DFT results

dried amorphous SiO2, with strained, exposed Si and 1.4 free OH per nm², reaction O-H* + Si2Cl6 → O-Si(SiCl3)Cl2* + HCl (first ligand exchange; SiCl3 = trichlorosilyl), lateral cell size 1.45 nm² by RPBE//r2SCAN+rVV10 (remark: r2SCAN+rVV10 missed its lab check on barriers; includes a rearrangement after desorption; may bind too strongly, as part of the slab is held; one patch of a glass that a learned potential made) -> overall activation energy (maximum energy increase from any state to any later state, including desorption) 1.58 eV
Ru(0001) with 4.0 I per nm² on its terrace, etch step *RuI + *I → RuI2(g) (the Ru is an adatom, and takes I from the terrace), 1.01 nm² cell by r2SCAN+rVV10 (remark: not checked against measurements; the open-shell product is less sure) -> overall energy barrier, desorption included (largest energy rise from any state to any later state) 5.53 eV
α-AlF3(01-12) at the hexacoordinated surface site, ligand transfer F* + SiHCl(CH3)2 → Cl* + SiHF(CH3)2, which hands Cl to a top Al atom (originally bonded to 6 F), A = 1.92 nm² per surface cell by ωB97M-V//r2SCAN+rVV10 (remark: r2SCAN+rVV10 missed its lab check on barriers; a lower path may exist; a more strongly bound state lies off this path; the barrier may be largely the molecule's release from another site; the saddle may be that of another motion) -> overall energy barrier, desorption included (largest energy rise from any state to any later state) 1.55 eV
Ge(001)-(2×1):H surface, apart from the reacting sites, reaction B2H6(g) → BH3* + BH3(g) (dissociative adsorption; one BH3 stays on the Ge atom) at the two atoms of one dimer (bare Ge and bare P), lateral cell area of 2.56 nm² by rev-vdW-DF2//r2SCAN+rVV10 (remark: r2SCAN+rVV10 missed its lab check on barriers; a lower path may exist; no saddle was found; the path ends above the lowest product, and the step's own rise may be far lower) -> overall activation energy, largest rise from any state to a later one, with desorption included 1.44 eV
outward N diffusion at stepped Mo(321), surface coverage of 10.8 N atoms per nm², 6 per supercell, most weakly adsorbed atom going from its most favorable site no deeper than 2.15 Å to its most favorable surface site, the rest left on the surface by BEEF-vdW on rescaled rev-vdW-DF2 geometries (remark: not checked against measurements; metastable, as a structure with another adatom moved lies lower; a whole plane shifted sideways, so it may depend on the slab's size) -> energy barrier for the entire pathway, neglecting zero-point vibrational energy 1.25 eV
MgF2(110) slab, ligand transfer F* + Sn(acac)2 → acac* + SnF(acac), which hands acac to a top Mg atom (originally bonded to 5 F), A = 1.58 nm² per surface cell by HSE06-D3(BJ)//r2SCAN+rVV10 (remark: r2SCAN+rVV10 missed its lab check on barriers; a lower path may exist; a more strongly bound state lies off this path; the saddle may be that of another motion) -> overall energy barrier, desorption included (largest energy rise from any state to any later state) 1.14 eV
outward diffusion of O at the Al-terminated γ-TiAl(110) surface, indices of the four-atom cell, the most weakly bound atom of an adsorbed layer of 10.2 O atoms/nm² (7 per cell), with the others left on the surface, from its most stable site 2.15 to 5 Å deep to that up to 2.15 Å deep by BEEF-vdW on rescaled rev-vdW-DF2 geometries (remark: not checked against measurements) -> energy barrier for the entire pathway, neglecting zero-point vibrational energy 0.87 eV
hydroxylated monoclinic ZrO2(-111), with 2.3 terminal OH, 2.3 bridging OH and 2.3 H2O per nm², reaction O-H* + ZrCp(NMe2)3 → O-Zr(C5H5)(NMe2)2* + HNMe2 (first ligand exchange), 1.33 nm² cell by r2SCAN+rVV10 (remark: this method missed its lab check on barriers; a lower path may exist; includes a rearrangement after desorption) -> overall activation energy, largest rise from any state to a later one, with desorption included 0.19 eV
F diffusion toward the bulk at the Pd(111) surface, the most weakly bound atom of an adsorbed layer of 5.0 F atoms/nm² (3 per cell), with the others left on the surface, from its most stable site on the surface to that 2.15 to 4.3 Å deep by r2SCAN+rVV10 on rescaled rev-vdW-DF2 geometries (remark: not checked against measurements; the saddle leads to a state with a displaced host atom) -> energy barrier for the entire pathway, neglecting zero-point vibrational energy 3.30 eV
outward diffusion of H at the Si-terminated PtSi(011) surface, axes b < a < c, the most weakly bound atom of an adsorbed layer of 10.1 H atoms/nm² (8 per cell), with the others left on the surface, from its most stable site 2.37 to 4.73 Å deep to that up to 2.37 Å deep by BEEF-vdW on rescaled rev-vdW-DF2 geometries (remark: not checked against measurements) -> energy barrier for the entire pathway, neglecting zero-point vibrational energy 0.21 eV
hydroxylated HfO2 (monoclinic) (-111), 2.3 terminal + 2.3 bridging OH/nm^2, reaction O-H* + (O)2Hf(NEtMe)2* → (O)3Hf(NEtMe)* + HNEtMe (later ligand exchange; following O-H* + Hf(NEtMe)4 → O-Hf(NEtMe)3* + HNEtMe and then O-H* + O-Hf(NEtMe)3* → (O)2Hf(NEtMe)2* + HNEtMe; the grafted Hf is bonded to three O of the surface), lateral cell area of 1.31 nm² by ωB97M-V//r2SCAN+rVV10 (remark: r2SCAN+rVV10 missed its lab check on barriers; a lower path may exist; the path ends above the lowest product, and the step's own rise may be far lower) -> overall activation energy, largest rise from any state to a later one, with desorption included 2.65 eV
H in-diffusion at the Si-terminated (011) surface of MnP-type RhSi, a, b, c labelled so that b < a < c, most weakly bound adatom of the H layer at 10.1 atoms per square nanometre (8 per cell), all other adatoms left adsorbed, from the lowest-energy site no deeper than 2.15 Å to the lowest-energy site between 2.15 and 4.3 Å deep by r2SCAN+rVV10 on rescaled rev-vdW-DF2 geometries (remark: not checked against measurements) -> energy barrier for the entire pathway, neglecting zero-point vibrational energy 0.61 eV